Calculated properties

1. AlCrMnO4 spinel in Imma: r2SCAN+U shifted to the HSE06 gap energy at which direct absorption first reaches 1 per micrometre 4.47 eV, theoretical optical absorption onset relative to Eg 0.69 eV, energy at which direct absorption first reaches 10 per micrometre 5.13 eV, direct contribution to the absorption coefficient at 589 nm 0.00 per μm, ideal solar cell efficiency for a 0.5 μm thick absorber with direct absorption only 0.0 %
2. STe2Ti2 in P2_1/m: r²SCAN mean atomic volume 23.5 Å3/atom
3. TaNiPdPt in I-4m2: r²SCAN (remark: metallic, and in good metals electrons carry most of the heat) bulk-to-shear modulus ratio 2.35, P-wave velocity VP 5.05 km s⁻¹, transverse sound velocity 2.63 km s⁻¹, Debye velocity 2.95 km s⁻¹, Debye temperature (ΘD) 361 K, minimum lattice thermal conductivity κ_min 0.97 W/m·K
4. Ag3CsSm2Te5 in Cmcm: r2SCAN+rVV10 DOS effective mass md* of the conduction band 0.68 m_e, Nc at 300 K 1.4e+19 cm⁻³, energy separation between the two lowest conduction bands 0.00 eV, mh* 0.38 m_e, density-of-states mass md* for holes 0.48 m_e, valence-band effective DOS at 300 K 8.4e+18 cm⁻³
5. O12P4RbTm in P2_1/c: r²SCAN (remark: 4f levels left out) theoretical energy gap 6.44 eV
6. Al3Sc2Ti in Imma: r²SCAN maximum ρλ over the transport axes 48.5 ×10⁻¹⁶ Ω m²
7. LaPt2Si2 in P4/nmm: r²SCAN mean atomic volume 18.3 Å3/atom
8. CGe2ScY3 in Immm: r²SCAN reflectance at 450 nm 42 %, reflectance at 550 nm 48 %, reflectance at 633 nm 48 %, reflectance at 650 nm 47 %
9. BBiHf2 in R-3m: r²SCAN density of states at the Fermi level with spin-orbit coupling 0.58 per eV per atom
10. TlCu6S4 in I4/mmm: r²SCAN mean Bader atomic volume of thallium 28.1 Å³, mean Bader atomic volume of copper 12.3 Å³, mean Bader atomic volume of sulfur 20.3 Å³
11. Be2KO10P3 in C2/c: r²SCAN electron effective mass in a direction tilted 2 degrees from the a axis 0.53 m_e, effective electron mass in the b direction 0.57 m_e, electron effective mass me* at 2° from the (001) normal 0.59 m_e
12. Y5ZrBi6 in C2/m: r2SCAN+rVV10 principal component of the electric field gradient at the zirconium site 0.28 ×10²¹ V/m², EFG asymmetry parameter η at the Zr site 0.17, magnitude of the Zr quadrupole coupling constant 1.21 MHz, highest-frequency Zr NQR line 0.360 MHz